First-principles data

When the (100) surface of HfTi2O in Cmmm (11.4 Å film) is calculated with r²SCAN, the theoretical band gap is 0.00 eV.
When the (110) facet of Ag4Cu in #15 (t_film = 8.7 Å) is calculated with vdW-DF, the work function is 4.12 eV.
We ran BLYP+SOC on WCo4Al in #164 and found that its theoretical band gap is 0.00 eV.
We ran r²SCAN on Hg2Al7InSb8Te2 in Pm and found that its formation energy is -0.24 eV/atom.
When Cd4SiGeSe8 in Amm2 is calculated with HSEsol, the theoretical band gap is 2.25 eV.
We ran r²SCAN on Cl substituting for F in Cs4HF3 in Pm-3m (1 in 12) and found that its substitution energy is 1.57 eV.
When a neutral Sb vacancy (next to 2 Al and 2 Ga) in Ga3AlSb4 in P-4m2 (32-atom cell, from the pure elements) is calculated with SevenNet-0 (machine-learned potential) (remark: doubtful), the formation energy is 2.32 eV.
We ran r2SCAN+SOC on the (010) surface of CaRhZn in Pnma (6.6 Å film) and found that its density of states within about 0.2 eV of the Fermi level is 0.457 states/eV per atom.